Compound	Case	Functional	Energy of the slab's highest occupied state with respect to vacuum prior to reaction [eV]	Slab LUMO energy relative to vacuum before the reaction step [eV]	Change in outward dipole moment per cell from the initial surface to the transition state [e Å]
(101) face of α-cristobalite (SiO2) bearing 4.9 single silanols (≡Si–OH) per square nanometre	reaction O-Ge(OEt)3* + Te(SiMe3)2 → O-Ge(OEt)2(Te(SiMe3))* + SiMe3(OEt) (ligand swap with a co-reactant; following O-H* + Ge(OEt)4 → O-Ge(OEt)3* + EtOH; the grafted Ge is bonded to one O of the surface), simulation cell of area 1.63 nm²	r²SCAN+rVV10	-7.24	-1.27	0.49